When an ordered alloy with Ge on 1 of 8 Ga sites in AsGa in F-43m (charge-neutral Ga7GeAs8 cell with F-43m symmetry) is calculated with RPBE, the average lattice parameter a referred to the host unit cell is 5.846 Å.

We ran DFT-PBEsol on an ordered alloy with Sc on 1 of 4 Al sites in AlN in P6_3mc (B4 parent lattice, cell formula Al3ScN4, cell symmetry P3m1, total charge 0, layered ordering with complete (0001) planes of Sc) and found that its average lattice parameter a referred to the host unit cell is 3.200 Å and its mean c lattice constant per host cell is 5.120 Å.